First-principles data

PET-OMat-S (machine-learned potential) predicts that chalcopyrite AgAlTe2 has a bulk modulus K of 42 GPa.
r2SCAN meta-GGA gives Ti4MnMoNi2 [No. 123] a bulk modulus K of 176 GPa.
PET-OMAD-S (machine-learned potential) gives Cu2HgSiS2Te2 [No. 42] a bulk modulus K of 60 GPa.
r2SCAN meta-GGA gives W2AlC [No. 194] a bulk modulus K of 225 GPa.
vdW-DF3-opt1 gives RbInAsH [No. 186] a bulk modulus K of 30 GPa.
r2SCAN meta-GGA gives Co2AuCuSn4 [No. 164] a bulk modulus K of 113 GPa.
optB88-vdW gives IrPb [No. 194] a bulk modulus K of 131 GPa.
PET-OMat-S (machine-learned potential) predicts that Zn4BiAs2 [No. 1] has a bulk modulus K of 29 GPa.